DFT (PBEsol) predicts that a B atom occupying a C lattice site (B_{C}) (next to 6 Ta) in TiTa3Al2C2 [No. 156] (1 out of 8) has a near-Fermi-level density of states (DOS, window half-width ≈ 0.4 eV) of 0.326 states/eV per atom.
DFT (r2SCAN) gives the (11-20) surface of TaNb2N3 [P-6m2] (4.4 Å film) a surface formation energy of 3.3 J m-2.
DFT (r2SCAN) predicts that neutral C in an interstitial position (C_{i}) in MgAl3B8 [No. 47] (48-atom simulation cell) has a near-Fermi-level density of states (DOS, window half-width ≈ 0.4 eV) of 0.093 states/eV per atom.
DFT (PBE) gives the (110) surface of MoNiSi [F-43m] (5.9 Å film) a net magnetization of 0.2 Bohr magnetons per atom.
DFT (r2SCAN) gives the (11-20) surface plane of WC-type niobium nitride [No. 187] (slab thickness = 8.8 Å) a surface formation energy of 3.2 J m-2.
DFT (PBEsol) gives BaSrZrTiO6 [Pmm2] a V/N of 13 Å³ per atom.
DFT (PBEsol) gives ThSiO4 [I41/amd] a bulk modulus K of 176 GPa.
r2SCAN+D3(BJ) gives Tl6Al5GaS3Se9 [No. 157] a heat of formation of -0.5 eV per atom.